DFT results

## AgBiOCl<sub>2</sub> (Cmcm)
rev-vdW-DF2 results
remark: doubtful: differences from other cells or methods may come from unequal k-meshes, smearings or other settings
directionally averaged hole effective mass (harmonic mean): 1.802 mₑ